Simulation summary

4H-CSi, V<sub>C</sub>-V<sub>Si</sub> pair, 4H polytype, charge 0, spin 1, on the hexagonal site of Si and the quasi-cubic site of C, about Cs symmetry, nucleus: Si with 4 C at 1.83 to 1.90 Å, 1.83 Å from the atom with the most spin, mean of 2 alike / DD-PBE0 on HSE06 geometries (remark: the ground state is unsure) / spin density integrated over the atom's Voronoi cell 0.011 electrons
low quartz (O<sub>2</sub>Si), Os<sub>Si</sub>, charge +1, spin 1/2, about C2 symmetry, nucleus: Si with 4 O at 1.59 to 1.67 Å, 3.18 Å from the atom with the most spin, mean of 2 alike / r2SCAN on HSE06 geometries / spin density integrated over the atom's Voronoi cell 0.003 electrons
monoclinic HfO2 (P21/c), Al on Hf's site next to F on O's site, charge +1, spin 1/2, on the O site with 3 Hf at a mean 2.08 Å, about C1 symmetry, nucleus: F with 2 Hf at 2.21 Å and 1 Al at 2.35 Å, part of the defect, 2.63 Å from the atom with the most spin / r2SCAN on HSE06 geometries (remark: a lower, rearranged state exists) / spin density integrated over the atom's Voronoi cell 0.003 electrons
diamond cubic Si, Re<sub>Si</sub>, charge +1, spin 1, about Td symmetry, nucleus: Re with 4 Si at 2.41 Å, part of the defect and with the most spin / PBEsol on HSE06 geometries (remark: another electronic state than HSE06's; not a gapped ground state in this method) / spin density integrated over the atom's Voronoi cell 0.425 electrons